BiSbSnTe4, Te(Bi)× defect in a sheet, 28-atom cell
functional: PBE
work function φ: 4.74 eV

cubic Al3N4Sc [#221]
functional: PBEsol
highest phonon frequency at q = 0 for the cell used in the calculation: 704.6 1/cm
energy of mixing ΔE_mix (reference states: ScN and AlN, both in space group Fm-3m): 165.7 meV atom⁻¹

orthorhombic NbO8Ti3 [#65], vanadium on the Ti site (site 1 of 2), 1 in 6
functional: PBEsol
remark: doubtful
max. atomic spin moment m_s: 1.292 μ_B

hexagonal Mo3N4W [#187]
functional: vdW-DF
density of states N(E) averaged over approximately E_F ± 0.4 eV: 0.387 states/eV per atom

orthorhombic Al2AsBP2 (100) surface [#44], 3.7 Å film
functional: PBE0@PBE
calculated energy band gap: 3.40 eV

tetragonal AlCuSe4Si [#82], Se(Si)× defect, 35-atom cell, from the pure elements
functional: PBE
formation enthalpy: 2.39 eV

monoclinic O4SiSn [#7]
functional: PBEsol
electron effective mass m*: 0.60 mₑ

orthorhombic zirconium titanate (010) surface [#18], 12.8 Å film
functional: optB88-vdW
electron affinity (EA): 4.21 eV

hexagonal sodium bismuthide (10-10) surface [#194], 14.0 Å film
functional: PET-OMAD-S (machine-learned potential)
surface formation energy: 0.60 J/m2

W3MoSi8 [Immm], (010) surface, 7.8 Å film
functional: PBEsol
density of states N(E) averaged over approximately E_F ± 0.2 eV: 0.537 states/eV per atom

orthorhombic Co2NiRuSi8 [#65]
functional: r2SCAN
lattice parameter a: 7.595 Å
cell parameter along the b axis: 10.99 Å
c lattice constant: 3.787 Å
theoretical density: 5.275 g/cc
average distance from each atom to its closest neighbor: 2.312 Å
average distance from Co to its 8 nearest neighbors: 2.303 Å

monoclinic AgBr4Sb [#10], V(Ag)× defect, 24-atom cell
functional: PBE+D3(BJ)
total spin moment m_s of the cell: 0.999 μ_B
max. atomic spin moment m_s: 0.215 μ_B